Q: What does r2SCAN give for vacancy-mediated tungsten diffusion in hexagonal Os (osmium) (P63/mmc) (on the Os sublattice, in a pair with one Os vacancy) (remark: this method missed its lab check on differences between solutes)?
A: The activation energy of diffusion with equilibrium vacancies is 6.50 eV and the activation energy of diffusion at a fixed vacancy concentration is 3.22 eV.

Task: estimate the HSE06 (partly with r2SCAN force constants) + T-matrix and Boltzmann transport result for a Ni_{i} center in cubic boron monoarsenide (F-43m) (charge state 0, 1×10²⁰ defects per cm³) (remark: the same calculation in r2SCAN missed its lab check).
Answer: lattice thermal conductivity at 300 K (with only the defect's force-constant change, as if it had no mass) 190 W/(m K)